When GeSi5 (Amm2) is calculated with PET-MAD-S 1.6 (machine-learned potential), the volume is 20.6 Å3/atom.
We ran DFT (LDA) on NiSi2Ti (P4/mmm) (+0.8% strain applied along the [001] axis) and found that its volume is 12.2 Å3/atom.
When Al3C4Zr2 (P63/mmc) is calculated with DFT (PBEsol), the volume is 11.9 Å3/atom.
We ran DFT (PBE) on Cu5MgO6 (P3m1) and found that its volume is 11.7 Å3/atom.